crystal  symmetry  theory  result
Pd2Pt9Au  No. 123  r²SCAN  magnetization M 0.11 Bohr magnetons per atom
Sr2Ag4GaSn3  No. 115  r²SCAN  wavelength of the reflectance dip 470 nm; reflectance at the dip 35 %
HfCu4ZnAl2  R-3m  r²SCAN  PDOS(EF) of hafnium 5d orbitals per eV per atom of Hf 1.07; PDOS(EF) of copper 3d orbitals per eV per atom of Cu 0.12; PDOS(EF) of zinc 3d orbitals per eV per atom of Zn 0.011; PDOS(EF) of aluminum 3p orbitals per eV per atom of Al 0.42
SrCaIr2Si2  No. 99  r²SCAN  PDOS(EF) of strontium 4d orbitals per eV per atom of Sr 0.71; PDOS(EF) of calcium 3d orbitals per eV per atom of Ca 0.51; PDOS(EF) of iridium 5d orbitals per eV per atom of Ir 0.27; PDOS(EF) of silicon 3p orbitals per eV per atom of Si 0.28
Sc14ZrTi  No. 38  r²SCAN  volume 24.3 A^3/atom
Mg3HfIn4  I4/mmm  r²SCAN  colour parameter L* 86; CIELAB a* 0.00; CIELAB b* (+ yellow, − blue) -2; chroma C* 2
MnPd9Ga2  No. 123  r²SCAN  worst-axis ρ0λ 22.0 ×10⁻¹⁶ Ω m²
Bi8S3  R-3m  r2SCAN+rVV10  G-modulus 19.3 GPa; elastic modulus 49.4 GPa; Poisson's ratio 0.28; density 8.67 g/cm3; incompressibility K 32.6 GPa; universal elastic anisotropy index 2.2
CaNiC2  No. 38  r²SCAN  Ni 3d orbital occupancy per atom 8.8; centroid of the occupied Ni 3d PDOS (EF = 0) -2.10 eV; C 2p orbital occupancy per atom 3.5; centroid of the occupied C 2p PDOS (EF = 0) -4.95 eV
Sc3ZrC2Te2  No. 156  r²SCAN  heat of formation -1.02 eV per atom
TiZn3  P63/mmc  r²SCAN  average Bader volume of Ti 11.1 Å^3; average Bader volume of Zn 15.5 Å^3
Cs2LiRuBr6  P-3m1  r2SCAN+rVV10  average Bader volume of Cs 37.2 Å^3; average Bader volume of Li 3.6 Å^3; average Bader volume of Ru 14.8 Å^3; average Bader volume of Br 35.0 Å^3
Rb3CeAc2Te6  No. 12  r2SCAN+rVV10  electron effective mass me* along the a direction 21 m₀; electron effective mass along [010] 21 m₀
K2Tb2ZrS6  No. 12  r2SCAN+rVV10  electron band mass 0.75 m₀
Mg2Ga  No. 62  r²SCAN  ratio of absorption cross-section to particle volume for a small sphere suspended in water at wavelengths of 400 to 700 nm 6.7 μm²/μm³; ratio of absorption cross-section to particle volume for a small sphere suspended in water at wavelengths of 700 to 1350 nm 2.5 μm²/μm³
C24H26Cl2N4O12  No. 13  r2SCAN+rVV10  electric field gradient Vzz at N 1.98 ×10²¹ V/m²; N-site field-gradient asymmetry parameter 0.38; N quadrupolar coupling constant CQ (absolute value) 0.977 MHz; N NQR frequency ν_NQR (highest line) 0.826 MHz; electric field gradient Vzz at Cl 2.36 ×10²¹ V/m²; Cl-site field-gradient asymmetry parameter 0.88
Cu15Si4  I-43d  r²SCAN  ⟨q_Bader⟩(Cu) -0.01 e; ⟨q_Bader⟩(Si) 0.03 e
Y4Ni3MnO12  P-1  r2SCAN+U  VB effective density of states at 300 K 3e+19 cm⁻³; valence-band separation Ev1 − Ev2 within the VBM spin channel 0.00 eV; separation of the valence-band edges of the two spin channels 0.58 eV
Rb4InGe3Br12  No. 229  r2SCAN+rVV10  real part ε1 of the complex permittivity for 633 nm light 8.2; optical dielectric constant (imaginary part, 633 nm) 1.3
C17H14CoN2O4  P-1  r2SCAN+rVV10  distance between the nearest hydrogen and carbon atoms 1.08 angstrom; distance between the nearest carbon and oxygen atoms 1.26 angstrom; distance between the nearest nitrogen and carbon atoms 1.33 angstrom; minimum C–C interatomic distance 1.36 angstrom; distance between the nearest nitrogen and cobalt atoms 2.07 angstrom
DyHI2  No. 160  r2SCAN+rVV10 shifted to the HSE06 gap  refractive index perpendicular to the c axis at 589 nm 2.45; RI at 589 nm (along c) 2.41
InMoO4  No. 14  r2SCAN+U  site-resolved magnetic moment (Mo) 0.53 μB
Hf2GeP  No. 194  r²SCAN  P 3p orbital occupancy per atom 3.8; centroid of the occupied P 3p PDOS (EF = 0) -4.21 eV
YNiZn  P-62m  r²SCAN  density of states at the Fermi energy 0.75 per eV per atom
K3TeO3F3  No. 146  r²SCAN  m* of holes parallel to the (001) plane 34 m₀
NaTa3N5  No. 63  r²SCAN  real part ε1 of the complex permittivity for 633 nm light 4.5; optical dielectric constant (imaginary part, 633 nm) 3.8
La3Fe2Cu2Si4  No. 71  r²SCAN  G-modulus 54.0 GPa; elastic modulus 136 GPa; Poisson's ratio 0.26; density 5.97 g/cm3; incompressibility K 92.3 GPa; universal elastic anisotropy index 0.09
Pd2AuGa  P4/mmm  r²SCAN  worst-axis ρ0λ 11.8 ×10⁻¹⁶ Ω m²
Au4Sn5Bi  No. 71  r²SCAN  electric field gradient Vzz at Bi 21.5 ×10²¹ V/m²; Bi-site field-gradient asymmetry parameter 0.36; Bi quadrupolar coupling constant CQ (absolute value) 220 MHz; Bi NQR frequency ν_NQR (highest line) 36.2 MHz
KAgCo2Cl6  No. 15  r2SCAN+U+rVV10  magnetization M 0.00 Bohr magnetons per atom
Co4AlS8  F-43m  r²SCAN  free-carrier plasma energy without interband screening 1.08 eV; energy of the lowest plasmon mode 21.76 eV; percentage of solar radiation absorbed by an opaque slab 62 %; luminous transmittance T_lum for a 10 nm thin film 30 %; average imaginary part of the interband relative permittivity (800–2500 nm) 4.8
Hf4SnGe  No. 124  r²SCAN  Ge 4s orbital occupancy per atom 1.3; centroid of the occupied Ge 4s PDOS (EF = 0) -9.23 eV; Ge 4p orbital occupancy per atom 3.0; centroid of the occupied Ge 4p PDOS (EF = 0) -3.35 eV